DFT results

Calculations on the B–Mn complex (B_{Ga}–Mn_{Ga}) in alpha-gallium(III) nitride (charge +1, C1 symmetry, local vibrational mode: the 10th highest of 10, in a phonon gap) with DFT (r2SCAN) yield a share of the mode's kinetic energy (on an N 1.67 Å from the defect's B, the higher in share of 2 such) of 0.44, a share of the mode's kinetic energy (on the defect's B) of 0.17, a share of the mode's kinetic energy (on an N 1.65 Å from the defect's B, the higher in share of 2 such) of 0.07, a share of the mode's kinetic energy (on an N 1.67 Å from the defect's B, the lower in share of 2 such) of 0.05, a share of the mode's kinetic energy (on an N 1.65 Å from the defect's B, the lower in share of 2 such) of 0.04 and a share of the mode's kinetic energy (on a nearby N) of 0.03.
Calculations on the Cu–Li complex (Cu_{Zn}–Li_{i}) in wurtzite zinc(II) oxide (charge 0, Cs symmetry, local vibrational mode: the 3rd highest of 7) with DFT (r2SCAN) yield a share of the mode's kinetic energy (on an O 2.13 Å from the defect's Li) of 0.52, a share of the mode's kinetic energy (on a nearby O) of 0.14, a share of the mode's kinetic energy (on the defect's Li) of 0.13, a share of the mode's kinetic energy (on an O 1.85 Å from the defect's Li, the higher in share of 2 such) of 0.03 and a share of the mode's kinetic energy (on an O 1.85 Å from the defect's Li, the lower in share of 2 such) of 0.02.
Calculations on the Al–C complex (Al_{Si}–C_{Si}) in 3C-carborundum (3C polytype, charge -1, Cs symmetry, local vibrational mode: the highest of 4, mostly of atoms other than the defect's C, in a phonon gap) with DFT (r2SCAN) yield a share of the mode's kinetic energy (on a C 1.64 Å from the defect's C) of 0.29, a share of the mode's kinetic energy (on a C 1.70 Å from the defect's C, the higher in share of 2 such) of 0.15, a share of the mode's kinetic energy (on a C 1.68 Å from the defect's C) of 0.11, a share of the mode's kinetic energy (on a nearby C) of 0.07, a share of the mode's kinetic energy (on a C 1.70 Å from the defect's C, the lower in share of 2 such) of 0.04 and a share of the mode's kinetic energy (on a nearby Al) of 0.02.